{"formula": "RbHg2FeF8", "sg": "P-1", "xc": "r2SCAN+U", "computed E_g^dir [eV]": 2.89, "computed energy gap including spin-orbit interaction [eV]": 2.55}
{"formula": "MgGaF5", "sg": "P212121", "xc": "HSE06 hybrid DFT", "computed E_g^dir [eV]": 8.12, "computed energy gap including spin-orbit interaction [eV]": 8.12}
{"formula": "rhombohedral Rb2YGaCl6", "sg": "R-3", "xc": "r2SCAN+rVV10", "3p-projected electron count per Cl site in the occupied bands": 5.5, "Cl 3p-band center vs. VBM (occupied states) [eV]": -2.46}
{"formula": "orthorhombic La4SnGeO", "sg": "Cmcm", "xc": "r2SCAN meta-GGA", "EFG tensor eigenvalue V_zz for O [×10²¹ V/m²]": 1.05, "EFG asymmetry parameter η at the O site": 0.23, "unsigned quadrupole coupling constant (QCC) of O [MHz]": 0.649, "highest-frequency O NQR line [MHz]": 0.193}
{"formula": "orthorhombic SrAuZn2Ga", "sg": "Imm2", "xc": "r2SCAN meta-GGA", "interband imaginary permittivity ε″ at 3 eV": 5.9, "interband imaginary permittivity ε″ at 5 eV": 6.2}
{"formula": "LaCu2AlGe", "sg": "P4/nmm", "xc": "r2SCAN meta-GGA", "EFG tensor eigenvalue V_zz for La [×10²¹ V/m²]": 6.58, "EFG asymmetry parameter η at the La site": 0.00, "unsigned quadrupole coupling constant (QCC) of La [MHz]": 32.8, "highest-frequency La NQR line [MHz]": 7.03, "EFG tensor eigenvalue V_zz for Al [×10²¹ V/m²]": -1.41, "EFG asymmetry parameter η at the Al site": 0.00}
{"formula": "BaSrMgAg", "sg": "Amm2", "xc": "r2SCAN meta-GGA", "shortest Mg–Ag distance [Å]": 2.85, "shortest Sr–Ag distance [Å]": 3.47, "shortest Ba–Mg distance [Å]": 3.63}
{"formula": "Zr4Ir3", "sg": "R-3m", "xc": "r2SCAN meta-GGA", "450 nm reflectance [%]": 40, "550 nm reflectance [%]": 48, "633 nm reflectance [%]": 52, "650 nm reflectance [%]": 52}
{"formula": "orthorhombic LaZnAl", "sg": "Ima2", "xc": "r2SCAN meta-GGA", "partial DOS of La 5d states at E_F per eV and La atom": 0.51, "partial DOS of La 4f states at E_F per eV and La atom": 0.055, "partial DOS of Zn 3d states at E_F per eV and Zn atom": 0.007, "partial DOS of Al 3p states at E_F per eV and Al atom": 0.15}
{"formula": "LiGdSi2", "sg": "Pnma", "xc": "r2SCAN meta-GGA", "μ_0M_s [T]": 1.12, "spin polarization P at the Fermi energy [%]": 19}
{"formula": "rhombohedral LaSc2Cu4Al", "sg": "R-3m", "xc": "r2SCAN meta-GGA", "5d-projected electron count per La site in the occupied bands": 2.3, "band center ε_5d − E_F of occupied La states [eV]": -1.56, "4f-projected electron count per La site in the occupied bands": 0.1, "band center ε_4f − E_F of occupied La states [eV]": -1.46, "3d-projected electron count per Sc site in the occupied bands": 2.0, "band center ε_3d − E_F of occupied Sc states [eV]": -1.94}
{"formula": "monoclinic Mn2Nb3VO12", "sg": "Pc", "xc": "r2SCAN+U", "effective mass of electrons [m₀]": 9.80}
{"formula": "tetragonal Pd4Cu5Ag", "sg": "P4/mmm", "xc": "r2SCAN meta-GGA", "lightness in the CIE L*a*b* color space": 83, "CIELAB a*": 0.00, "colour coordinate b*": 5, "C*": 5}
{"formula": "monoclinic Ba3Cu4Si4", "sg": "C2/m", "xc": "r2SCAN meta-GGA", "formation energy from the elements [eV atom⁻¹]": -0.27}
{"formula": "C10H32CuN2O14P4", "sg": "P-1", "xc": "HSE06 hybrid DFT", "magnitude of the largest Cu magnetic moment within atomic spheres [μ_B]": 0.79}
{"formula": "In4Bi", "sg": "Cmce", "xc": "r2SCAN+rVV10", "formation energy from the elements [eV atom⁻¹]": 0.02}